Calculated properties

At the DFT (r2SCAN) level, the Si vacancy on Si-terminated MnP-type IrSi(011) (ideal cut, lowest-energy termination) (remark: this method missed its lab check on pure metals' adatoms; the perfect crystal would probably distort at 0 K; the crystal distorts easily, so it may depend on the cell; may not be converged with the cell's size) shows an E_f + Em, diffusion ⊥ [100], stoichiometric, 300 °C of 2.64 eV.
At the RPBE level, the Si vacancy on Ni/Si-terminated fluorite NiSi2(110) (bulk-truncated surface) (remark: the same calculation in r2SCAN missed its lab check on pure metals' adatoms; which defect holds an off-stoichiometry is unsure; this ideal face wouldn't be stable in equilibrium) shows an activation energy for diffusion along [-110] (formation + migration), stoichiometric crystal at 300 °C of 1.81 eV and an E_f + Em, diffusion ⊥ [-110], stoichiometric, 300 °C of 1.99 eV.